According to PBEsol+SOC, CrSbF6 (space group No. 148) has a largest on-site spin moment of 2.799 μ_B and a maximum absolute site-resolved orbital moment m_orb of 0.043 μ_B.
According to DFT (PBEsol), Sn2CoI6 (space group No. 12) has a largest on-site spin moment of 2.224 μ_B.
At the BLYP+SOC level, TiCrSi3C5 (space group No. 156) shows a largest on-site spin moment of 1.989 μ_B and a maximum absolute site-resolved orbital moment m_orb of 0.018 μ_B.
At the PBEsol+U level, H4CuO2Br2 (space group No. 12) (remark: not the ground state) shows a largest on-site spin moment of 0.696 μ_B.